First-principles data

CH2CHCH on Ni(111) by rev-vdW-DF2 -> nearest surface Ni distance from adsorbate C 1.91 Å, nearest surface Ni distance from adsorbate H 1.81 Å, longest carbon-hydrogen bond length in the adsorbate 1.14 Å, largest C-C bond length inside the adsorbate 1.46 Å